Within r2SCAN+rVV10, the Mo(110)/w-Al0.67Sc0.33N(0001)/Mo(110) capacitor in short circuit (8 cation planes thick, ordered alloy with zigzag chains of the rarer cation, at -1% biaxial strain, bcc Mo strained to fit the film, abrupt single-domain model) (remark: not checked against measurements) is found to have a bulk-averaged out-of-plane polar cation–anion offset Δz_bulk of 0.54 Å. Within r2SCAN+rVV10, a shorted capacitor of wurtzite Al0.67Sc0.33N (0001) between Pt(111) electrodes (8 cation planes thick, ordered alloy with zigzag chains of the rarer cation, fcc Pt strained to fit the film, abrupt single-domain model, with Nb in place of the metal of the electrode's first plane at its top interface, polarized away from the top interface) (remark: not checked against measurements) is found to have a bulk-averaged out-of-plane polar cation–anion offset Δz_bulk of 0.50 Å. Within r2SCAN+rVV10, (0001)-oriented wurtzite Al0.67Sc0.33N between short-circuited titanium-terminated TiN(111) electrodes (8 cation planes thick, ordered alloy with zigzag chains of the rarer cation, rock-salt TiN strained to fit the film, single domain, with 1/3 F added for each outermost cation at its top interface, polarized away from the top interface) (remark: not checked against measurements) is found to have a bulk-averaged out-of-plane polar cation–anion offset Δz_bulk of 0.50 Å. Within r2SCAN+rVV10, a shorted capacitor of tetragonal (P4mm) BaTiO3 (001) between Al(001) electrodes (17 cation planes thick, ending in BaO, fcc Al strained to fit the film, started as one domain, polarity named as it started) (remark: not checked against measurements) is found to have a bulk-averaged out-of-plane polar cation–anion offset Δz_bulk of 0.14 Å. Within r2SCAN+rVV10, a shorted capacitor of tetragonal (P4mm) KNbO3 (001) between TiN(001) electrodes (16 cation planes thick, ending in NbO2 below and KO above, rock-salt TiN strained to fit the film, started as one domain, polarized toward the top interface, polarity named as it started) (remark: not checked against measurements) is found to have a bulk-averaged out-of-plane polar cation–anion offset Δz_bulk of 0.14 Å. (001)-oriented polar orthorhombic Hf0.5Zr0.5O2 (space group Pca2_1) between short-circuited (110)-oriented tungsten electrodes (8 cation planes thick, ordered alloy, bcc W strained to fit the film, single domain, polarization counted from cubic fluorite, with Ge in place of all the outermost cations at its top interface, polarized away from the top interface) was studied in r2SCAN+rVV10 (remark: not checked against measurements), where its bulk-averaged out-of-plane polar cation–anion offset Δz_bulk equals 0.29 Å.